La3CSb in P63/mmc, No. 194 by r2SCAN+rVV10 => density of states within about 0.4 eV of the Fermi level 0.780 states/eV per atom
Ba4Rh2Ag in I-42d, Au substituting for Ag, 1 in 4 by PBEsol => density of states within about 0.4 eV of the Fermi level 0.485 states/eV per atom
ScPt4Al3 in R-3m, No. 166 by r2SCAN+SOC => density of states within about 0.4 eV of the Fermi level 0.301 states/eV per atom
Ti3AgCu4 in Pmm2, No. 25, gold substituting for silver, 1 in 4 by SG4 => density of states within about 0.4 eV of the Fermi level 0.828 states/eV per atom